Relaxed structures from a DFT study of CH adsorbed on Ni-terminated δ-Ni2Si(100) (axes b < a < c) precovered with 13.4 Si per nm²

They can include metastable forms and reference structures, such as a clean host or a free molecule. Learned potentials proposed many of the starting structures, and made any amorphous part.

A slab (CHNi48Si38), relaxed in rev-vdW-DF2 with the first 32 atoms held:
88
Lattice="10.2355 0 0 -0.551 10.2207 0 0 0 22.5" pbc="T T F"
Ni 0.311 1.679 6
Ni 7.85 4.234 6
Ni 5.154 6.789 6
Ni 2.457 9.344 6
Ni 4.737 0.949 6.646
Ni 2.041 3.504 6.646
Ni 9.58 6.059 6.646
Ni 6.883 8.614 6.646
Si 9.008 0.055 6.872
Si 6.311 2.61 6.872
Si 3.615 5.165 6.872
Si 0.918 7.72 6.872
Si 2.542 1.332 7.232
Si -0.155 3.887 7.232
Si 7.384 6.443 7.232
Si 4.687 8.998 7.232
Ni 8.507 2.226 7.459
Ni 5.81 4.782 7.459
Ni 3.114 7.337 7.459
Ni 0.417 9.892 7.459
Ni 6.777 0.401 8.104
Ni 4.081 2.956 8.104
Ni 1.384 5.511 8.104
Ni 8.923 8.067 8.104
Ni 0.762 2.154 8.508
Ni 8.3 4.709 8.508
Ni 5.604 7.264 8.508
Ni 2.907 9.819 8.508
Ni 9.268 0.329 9.154
Ni 6.571 2.884 9.154
Ni 3.874 5.439 9.154
Ni 1.178 7.994 9.154
Si 5 1.224 9.315
Si 2.3 3.78 9.303
Si 9.844 6.337 9.301
Si 7.138 8.891 9.28
Si 8.771 2.503 9.721
Si 6.069 5.065 9.704
Si 3.369 7.612 9.722
Si 0.691 10.169 9.688
Ni 2.812 1.61 9.911
Ni 0.102 4.166 9.913
Ni 7.648 6.726 9.91
Ni 4.937 9.27 9.931
Ni 7.244 0.889 10.604
Ni 1.872 5.994 10.623
Ni 4.54 3.492 10.66
Ni 9.422 8.59 10.65
Ni 0.271 1.577 11.076
Ni 7.782 4.204 11.066
Ni 5.092 6.715 11.085
Ni 2.382 9.288 11.103
Ni 6.883 8.606 11.543
Ni 4.675 0.98 11.602
Ni 2.011 3.448 11.564
Ni 9.546 6.037 11.57
Si 6.267 2.565 11.927
Si 0.871 7.661 11.974
Si 8.418 10.217 12.002
Si 2.448 1.248 12.134
Si 3.54 5.076 12.071
Si 7.347 6.419 12.137
Si -0.194 3.838 12.16
Si 4.65 9.006 12.181
Ni 8.498 2.224 12.496
Ni 5.817 4.769 12.616
Ni 3.131 7.339 12.562
Ni 0.4 9.853 12.729
Ni 6.721 0.375 13.055
Ni 1.331 5.422 13.051
Ni 8.864 7.932 13.207
Ni 3.833 2.781 13.284
Si 5.158 6.784 13.718
Si 0.055 1.465 13.995
Si 7.589 4.035 13.973
Si 9.346 5.796 14.029
Si 6.8 8.525 14.043
Si 2.301 9.047 14.003
Si 4.545 0.669 14.066
Si 1.721 3.306 14.089
Si 7.984 1.757 14.734
Si 4.89 4.229 14.7
Si 2.576 6.597 14.731
Si -0.204 9.198 14.871
C 4.317 5.99 15.238
Si 6.458 0.083 15.471
Si 0.888 5.147 15.492
H 4.655 6.31 16.234

A slab (CHNi48Si38), relaxed in rev-vdW-DF2 with the first 32 atoms held:
88
Lattice="10.2355 0 0 -0.551 10.2207 0 0 0 22.5" pbc="T T F"
Ni 0.311 1.679 6
Ni 7.85 4.234 6
Ni 5.154 6.789 6
Ni 2.457 9.344 6
Ni 4.737 0.949 6.646
Ni 2.041 3.504 6.646
Ni 9.58 6.059 6.646
Ni 6.883 8.614 6.646
Si 9.008 0.055 6.872
Si 6.311 2.61 6.872
Si 3.615 5.165 6.872
Si 0.918 7.72 6.872
Si 2.542 1.332 7.232
Si -0.155 3.887 7.232
Si 7.384 6.443 7.232
Si 4.687 8.998 7.232
Ni 8.507 2.226 7.459
Ni 5.81 4.782 7.459
Ni 3.114 7.337 7.459
Ni 0.417 9.892 7.459
Ni 6.777 0.401 8.104
Ni 4.081 2.956 8.104
Ni 1.384 5.511 8.104
Ni 8.923 8.067 8.104
Ni 0.762 2.154 8.508
Ni 8.3 4.709 8.508
Ni 5.604 7.264 8.508
Ni 2.907 9.819 8.508
Ni 9.268 0.329 9.154
Ni 6.571 2.884 9.154
Ni 3.874 5.439 9.154
Ni 1.178 7.994 9.154
Si 5.007 1.231 9.309
Si 2.311 3.784 9.329
Si 9.844 6.32 9.274
Si 7.145 8.895 9.317
Si 8.754 2.505 9.694
Si 6.085 5.042 9.707
Si 3.371 7.619 9.721
Si 0.674 10.186 9.694
Ni 2.805 1.616 9.914
Ni 0.105 4.123 9.933
Ni 7.651 6.718 9.896
Ni 4.952 9.282 9.914
Ni 1.852 5.981 10.6
Ni 9.408 8.582 10.634
Ni 7.219 0.98 10.668
Ni 4.602 3.449 10.676
Ni 5.131 6.725 11.003
Ni 2.325 9.27 11.115
Ni 0.167 1.593 11.175
Ni 7.694 4.056 11.184
Ni 9.526 5.936 11.499
Ni 4.673 0.931 11.567
Ni 1.988 3.407 11.614
Ni 6.838 8.52 11.593
Si 0.874 7.608 11.948
Si 8.363 10.218 11.913
Si 3.517 5.055 11.951
Si 2.451 1.228 12.131
Si 7.33 6.326 12.119
Si 4.608 8.938 12.143
Si 6.181 2.55 12.203
Si 9.962 3.773 12.191
Ni 3.183 7.241 12.504
Ni 5.661 4.916 12.708
Ni 0.368 9.827 12.774
Ni 8.396 2.203 12.94
Ni 6.644 0.266 13.049
Ni 1.266 5.426 13.045
Ni 9.007 7.778 13.047
Ni 3.979 2.8 13.279
Si 0.235 1.574 13.756
Si 2.306 9.075 13.788
Si 7.557 4.143 13.91
Si 7.138 8.562 13.905
Si 4.474 0.661 14.009
Si 9.368 5.775 14.05
Si 1.899 3.379 14.115
Si 4.725 6.526 14.375
Si 2.412 6.869 14.725
Si 8.2 0.655 14.776
Si 5.264 4.108 14.879
Si 9.533 9.213 14.874
C 5.853 7.936 15.122
Si 5.525 9.895 15.439
Si 0.964 5.168 15.499
H 6.286 7.506 16.043
